cesium gold iodide Cs3AuI2 (space group P4/mmm, #123), (110)-oriented surface by r2SCAN+rVV10 -> semilocal electron affinity 1.92 eV, semilocal ionisation energy 4.72 eV
potassium sodium gallium telluride KNa3Ga4Te8 (space group P422, #89), (100)-oriented surface by r2SCAN+rVV10 -> semilocal electron affinity 4.96 eV, semilocal ionisation energy 5.53 eV
mercury zinc sulfide Hg3ZnS4 (space group P-43m, #215), (100)-oriented surface by r2SCAN+rVV10 -> semilocal electron affinity 5.24 eV, semilocal ionisation energy 5.64 eV
cesium zinc aluminum telluride CsZn2AlTe4 (space group Ima2, #46), (100)-oriented surface by r2SCAN+rVV10 -> semilocal electron affinity 1.24 eV, semilocal ionisation energy 3.68 eV
rubidium calcium tin oxide Rb2CaSnO4 (space group I-4, #82), (100)-oriented surface by r2SCAN+rVV10 (remark: about 1.1 eV less on a face of like energy; a learned potential puts a cut that couldn't be used 0.06 J/m² lower) -> semilocal electron affinity 3.12 eV, semilocal ionisation energy 6.42 eV
Ag2InGaTe2Se2 (space group C2), (110) surface by r2SCAN+rVV10 -> semilocal electron affinity 4.77 eV, semilocal ionisation energy 5.42 eV
PbS (space group Cmcm), (010) surface by r2SCAN+rVV10 -> semilocal electron affinity 3.09 eV, semilocal ionisation energy 4.35 eV [experiment: PbS (Fm-3m): electron affinity = 4.6 eV (300 K), ionisation energy = 5 eV (photoemission threshold)]
silver copper indium telluride AgCu3In4Te8 (space group P1, #1), (102)-oriented surface by r2SCAN+rVV10 -> semilocal electron affinity 4.41 eV, semilocal ionisation energy 4.87 eV
BaSrZnTeO6 (space group P4/nmm, #129), (101)-oriented surface by r2SCAN+rVV10 (remark: about 1.6 eV more on a face of like energy) -> semilocal electron affinity 3.31 eV, semilocal ionisation energy 5.21 eV
Si9C9F (space group P-3m1), (0001) surface by r2SCAN+rVV10 -> semilocal electron affinity 6.05 eV, semilocal ionisation energy 7.66 eV
Cs2Rb2BaSrTh2O8 (space group P2, #3), (001)-oriented surface by r2SCAN (remark: about 1.6 eV more on a face of like energy) -> semilocal electron affinity -1.77 eV, semilocal ionisation energy 1.62 eV
Ag2SiTe2Se (space group Cmc2_1, #36), (100)-oriented surface by r2SCAN+rVV10 -> semilocal electron affinity 4.07 eV, semilocal ionisation energy 4.90 eV
thortveitite (Sc2Si2O7) (space group C2/m), (110) surface by r2SCAN -> semilocal electron affinity 2.96 eV, semilocal ionisation energy 7.91 eV
Cs8TaNbAs2S6 (space group P1, #1), (1-10)-oriented surface by r2SCAN+rVV10 -> semilocal electron affinity 0.72 eV, semilocal ionisation energy 2.80 eV
Ag3HfF7 (space group Cm), (010) surface by r2SCAN+rVV10 -> semilocal electron affinity 4.82 eV, semilocal ionisation energy 6.71 eV
Tl2HgCdInTa3O14 (space group C2/m), (100) surface by r2SCAN+rVV10 (remark: about 0.5 eV more on a face of like energy; the crystal distorts in a learned potential) -> semilocal electron affinity 6.54 eV, semilocal ionisation energy 7.48 eV
Pb2UO5 (space group Immm), (011) surface by r2SCAN+rVV10 -> semilocal electron affinity 3.93 eV, semilocal ionisation energy 5.84 eV
CsBa3(CN2)(N3)F4 (space group P21212), (001) surface by r2SCAN+rVV10 -> semilocal electron affinity 1.62 eV, semilocal ionisation energy 4.91 eV
RbNa2LiSc4O8 (space group R-3m, #166), (0001)-oriented surface by r2SCAN -> semilocal electron affinity -3.01 eV, semilocal ionisation energy 1.03 eV
MgCd2ZnGe4N8 (space group P-4), (110) surface by r2SCAN+rVV10 (remark: from the mean of two faces 0.4 eV apart) -> semilocal electron affinity 4.07 eV, semilocal ionisation energy 6.07 eV
SrGe4O9 (space group P321, #150), (10-10)-oriented surface by r2SCAN (remark: a learned potential puts a cut that couldn't be used 0.25 J/m² lower) -> semilocal electron affinity 4.27 eV, semilocal ionisation energy 8.33 eV
Y2MgGeO6 (space group Pmc2_1, #26), (110)-oriented surface by r2SCAN -> semilocal electron affinity 2.95 eV, semilocal ionisation energy 6.22 eV
beryllium hydrogencarbonate (Be(HCO3)2) (space group C222_1, #20), (101)-oriented surface by r2SCAN+rVV10 -> semilocal electron affinity 1.58 eV, semilocal ionisation energy 8.14 eV
indium monochloride (InCl) (space group F-43m, #216), (100)-oriented surface by r2SCAN+rVV10 (remark: a learned potential puts a cut that couldn't be used 0.07 J/m² lower; the crystal distorts in a learned potential) -> semilocal electron affinity 2.76 eV, semilocal ionisation energy 5.12 eV